{"formula": "NiSi(011) (Pnma)/V2O5(001) (P21/m) Schottky contact", "xc": "r2SCAN+rVV10 with HSE06 band edges", "remark": "this method failed a lab check: a barrier's change between two metals on one substrate", "electron barrier [eV]": 0.308, "hole barrier [eV]": 2.53}
{"formula": "a-Al0.8Si0.2O1.6 on a 4H-SiC substrate", "xc": "r2SCAN with hybrid band edges", "remark": "a learned potential made the glass; this method failed a lab check: barrier for electrons", "electron barrier [eV]": 1.30}
{"formula": "Fm-3m Au(100) on P63/mmc LaSeF(10-14), fit 3", "xc": "r2SCAN+rVV10 with HSE06 band edges", "remark": "this method failed a lab check: a barrier's change between two metals on one substrate", "electron barrier [eV]": 0.783, "hole barrier [eV]": 1.67}
{"formula": "YSi2(001) (I41/amd)/Sb2Se3(100) (Pnma) Schottky contact", "xc": "r2SCAN+rVV10 with HSE06 band edges", "remark": "this method failed a lab check: a barrier's change between two metals on one substrate", "electron barrier [eV]": 0.676, "hole barrier [eV]": 0.665}